Simulation summary

Formula	Space group	Theory	Remark	Mixing energy relative to MgV2O6 and MgAs2O6 in the C2/m structure [meV per atom]
monoclinic MgVAsO6	Cm	DFT-HSE06	doubtful: it includes the strain energy of another functional's geometry	-21.32